YSc$_3$AlN$_5$ (Cm), -1% biaxial strain in the (010) plane by DFT (PBE) → calculated smallest direct gap 0.906 eV
GeTiO4 (P63) by DFT (PBE) → calculated smallest direct gap 4.074 eV
TiSiC$_2$ (R3m) by GW (G0W0@PBEsol) → calculated smallest direct gap 1.951 eV
ScGaAl$_2$N$_4$ (P4mm), -1% uniaxial strain along [100] by hybrid DFT (HSE06) → calculated smallest direct gap 1.876 eV
ordered W$_{0.5}$Mo$_{0.5}$Te$_2$ (P-6m2) by HSE06@PBE → calculated smallest direct gap 1.464 eV
Sc2SSeTe, two-dimensional crystal by DFT (PBEsol) → calculated smallest direct gap 1.301 eV
La2LuAlO6 (C2/m), +1.6% uniaxial strain along [001] by DFT (LDA) → calculated smallest direct gap 3.802 eV
Al$_3$Ta$_3$N$_8$ (Pm) by B3LYP → calculated smallest direct gap 3.970 eV
MgCd$_2$Te$_3$ (P3m1), +1.2% uniaxial strain along [11-20] by HSE06@PBE → calculated smallest direct gap 1.762 eV
ordered Ge$_{0.25}$Si$_{0.75}$O$_2$ (P3m1) by HSE06@PBE → calculated smallest direct gap 6.532 eV
HgZnSSe (R3m), +2% uniaxial strain along [0001] by HSE06@PBE → calculated smallest direct gap 1.138 eV
SnWO5 (Pmc21), +2% uniaxial strain along [001], other dimensions held by HSE06@PBE → calculated smallest direct gap 3.655 eV